Computed values

r2SCAN run on cubic perovskite EuPdH₃ finished: ΔV/V_0 on H insertion (V_0 = volume of the H-free host) = 16.2 %, avg. E_bind per H atom = 0.54 eV, energy above competing phases after complete H removal = 50 meV atom⁻¹, unsigned volumetric swelling due to its hydrogen content = 16.22 %